{"formula": "Be6Hg2Mg3ZnTe12", "sg": "Cm, no. 8", "xc": "MACE-MPA-0 (machine-learned potential)", "enthalpy of mixing ΔH_mix from the P3m1 end members Be3HgZn2Te6 and Be3HgMg2Te6 [meV atom⁻¹]": 2.282}